DFT results

- GePtY (space group Pnma, #62): r2SCAN meta-GGA formation energy from the elements -1.23 eV per atom
- AlGaO5Pt (space group Pnnm, #58): r2SCAN meta-GGA formation energy from the elements -1.83 eV per atom
- Ge2Si (space group P-1): r2SCAN meta-GGA formation energy from the elements 0.01 eV per atom
- Fe2GaIr2Mn3 (space group P-4m2, #115): r2SCAN meta-GGA formation energy from the elements -0.29 eV per atom